Computed values

- O6PdTi2 (P4_2/mnm): r2SCAN+U shear modulus 99 GPa, tensile modulus 261 GPa